r2SCAN with independent particles and G0W0's gap, where absorption reaches 1 per μm run on Ba₃SiO₅ (I4/mcm), gap: G0W0, wavelength: 589, thickness: 500 (remark: 0.53 eV above the gap) finished: optical absorption edge taken at α = 1 μm⁻¹ = 6.26 eV